Calculated properties

| crystal | space group | case | functional | remark | result |
|---|---|---|---|---|---|
| CuS2Y | C2/m | at the lattice parameters of YCuSe2 | r2SCAN meta-GGA | doubtful | CBM effective mass 1.13 m₀ |
| Ba2HfGeO6 | P4/mmm | +2% uniaxial strain along [100], other dimensions held | DFT (PBEsol) | - | calculated band gap 1.6 eV |